First-principles data

Formula & Symmetry & Case & Functional & Remark & r2SCAN-calculated sulfur adsorption energy ΔE_S [eV] \\
\hline
ZrRh & Cmcm & (100) surface, slab: large & r2SCAN & - & -3.96 \\
Ca$_2$Rh$_3$Al$_5$ & Ibam & - & r2SCAN & −3.21 eV on another face & -2.564 \\
SrPdCu(011) surface & Imma & slab: large & r2SCAN & - & -2.668 \\
Cr$_5$Ge$_3$C(10$\bar{1}$0) surface & P6$_3$/mcm & slab: large & r2SCAN & - & -1.73 \\
Li$_3$Cu$_2$O$_4$(001) surface & C2/m & slab: large & r2SCAN & - & 1.27 \\
Ru$_2$O$_5$(100) surface & C2/c & slab: large & r2SCAN & - & -1.43 \\